A S-for-N substitution in willemite-II silicon nitride (1-in-16 replacement) was studied in MACE-MPA-0 (machine-learned potential), where its energy of substitution equals 3.2 eV.

Within PBEsol, In substituting for Pb in PbSn2SSe2 in P3m1 (1 in 4) (remark: doubtful) is found to have an energy of substitution of 0.4 eV.

A Fe-for-Ga substitution in ordered Ga₀.₅Al₀.₅N in Pmc2₁, No. 26 (1-in-8 replacement) was studied in PBE (remark: doubtful), where its energy of substitution equals 2.0 eV.

Within PBEsol, a Cd-for-Al substitution in Al2 La1 O6 Y1 in R32, No. 155 (1-in-8 replacement) is found to have an energy of substitution of 8.2 eV.

A Sb-for-Si substitution (next to 4 Co and 6 Ni) in Co1 Ni3 Si2 in Pmc2₁, No. 26 (1-in-8 replacement) was studied in PBEsol, where its energy of substitution equals 2.2 eV.

A Ga-for-Sn substitution in S4 Sn1 Ti1 in P2/m, No. 10 (1-in-4 replacement) was studied in PBE+D3(BJ), where its energy of substitution equals 0.2 eV.

Within PET-MAD-S 1.6 (machine-learned potential), an I-for-Se substitution (site 1 of 2) in ordered GeS₀.₂₅Se₀.₅Te₀.₂₅ in Pm, No. 6 (1-in-8 replacement) (remark: doubtful: it includes the strain energy of another functional's geometry) is found to have an energy of substitution of 0.5 eV.

Within r2SCAN, a Ge-for-N substitution (site 2 of 2) in In3 N1 P2 in Pm, No. 6 (1-in-4 replacement) is found to have an energy of substitution of 0.8 eV.

A Cr-for-Mo substitution in Mo1 Ru1 in P6̄m2, No. 187 (1-in-18 replacement) was studied in PBEsol, where its energy of substitution equals 0.2 eV.

Within MACE-MPA-0 (machine-learned potential), a Bi-for-S substitution (site 1 of 2) in ordered HgS₀.₅Se₀.₅ in P3m1, No. 156 (1-in-8 replacement) is found to have an energy of substitution of 1.0 eV.

Within PET-OMat-S (machine-learned potential), P substituting for Si (next to 4 Si) in Sn2GeSi5 in R3m (1 in 20) is found to have an energy of substitution of 0.3 eV.

Within PBE+D3(BJ), a Cu-for-Zn substitution in ordered ZnGa₀.₅Al₁.₅O₄ in R3̄m, No. 166 (1-in-4 replacement) (remark: doubtful: it includes the strain energy of another functional's geometry) is found to have an energy of substitution of 2.5 eV.

An As-for-P substitution in Mo1 Nb1 P3 Ta1 in R3, No. 146 (1-in-12 replacement) was studied in PET-OMat-S (machine-learned potential), where its energy of substitution equals 0.9 eV.

Within PBEsol, a Cd-for-Ga substitution (site 1 of 3) in Al1 As6 Ga3 In2 in Pm, No. 6 (1-in-6 replacement) is found to have an energy of substitution of 1.0 eV.

Within PBEsol, a S-for-Br substitution in a sheet of Br2 Ca2 Cu1 O2 (1-in-8 replacement) is found to have an energy of substitution of 1.8 eV.

A P-for-Te substitution in Mo1 Se1 Te1 in P6̄m2, No. 187 (1-in-8 replacement) was studied in PET-MAD-S 1.6+D3(BJ) (machine-learned potential), where its energy of substitution equals -0.1 eV.

A Mg-for-Al substitution (next to 1 As and 3 P) in ordered AlP₀.₅As₀.₅ in R3m, No. 160 (1-in-14 replacement) was studied in PBEsol, where its energy of substitution equals 0.9 eV.

An In-for-Si substitution in ordered Ge₀.₇₅Si₀.₂₅O₂ in P2/m, No. 10 (1-in-4 replacement) was studied in PET-OMat-S (machine-learned potential), where its energy of substitution equals 5.0 eV.

A F-for-O substitution (4-fold site) in yavapaiite-type BaGeP₂O₈ (1-in-24 replacement) was studied in vdW-DF-cx (remark: doubtful: it includes the strain energy of another functional's geometry), where its energy of substitution equals 1.6 eV.

Cd substituting for Ga (next to 1 In and 3 Se) in In2Ga2Se3Te in P3m1 (1 in 8) was studied in PBEsol+D3(BJ) (remark: doubtful: it includes the strain energy of another functional's geometry), where its energy of substitution equals 0.4 eV.

Within PET-OMat-S (machine-learned potential), Te substituting for Bi in InGa2As2Bi in P3m1 (1 in 4) is found to have an energy of substitution of -0.8 eV.

A Mg-for-Al substitution in Al1 Ga1 In1 P3 in P3m1, No. 156 (1-in-4 replacement) was studied in PBEsol, where its energy of substitution equals 0.9 eV.

Within rev-vdW-DF2, a Sb-for-Te substitution (site 3 of 4) in ordered W₀.₅Mo₀.₅SeTe in P3m1, No. 156 (1-in-12 replacement) is found to have an energy of substitution of 1.2 eV.

Within PBE, Bi substituting for Si (site 2 of 5) in Si5CGe4 in R3m (1 in 15) (remark: doubtful: it includes the strain energy of another functional's geometry) is found to have an energy of substitution of 1.4 eV.